DFT results

| crystal | system | functional | nuclear quadrupole coupling constant CQ of ⁷³Ge [MHz] | Voronoi spin population of the atom [electrons] |
|---|---|---|---|---|
| rutile germanium oxide | Os at the Ge position (Os_Ge), charge 0, spin 1, about D2h symmetry, nucleus: Ge with 6 O at 1.88 to 1.91 Å, 3.44 Å from the atom with the most spin, mean of 4 alike | DD-PBE0 on HSE06 geometries | 15.5 | 0.000 |